Calculated properties

Task: estimate the r2SCAN result for NiO2F (space group C2221).
Answer: density of states N(E) averaged over approximately EF ± 0.4 eV 0.473 states/eV per atom

Task: estimate the BLYP result for Al8Ti15NaN8 (space group P3m1).
Answer: density of states N(E) averaged over approximately EF ± 0.4 eV 0.456 states/eV per atom